{"formula": "AlN", "case": "vanadium replacing aluminum, charge +1, spin 1/2, about Cs symmetry, nucleus: Al with 4 N at 1.87 to 1.93 Å, 3.07 Å from the atom with the most spin, mean of 2 alike", "xc": "HSE06", "remark": "sensitive to the k-mesh; the isotropic part lacks core polarization", "isotropic ²⁷Al hyperfine coupling a [MHz]": 14.3, "axial ²⁷Al hyperfine coupling b (A∥ = a + 2b) [MHz]": 1.28}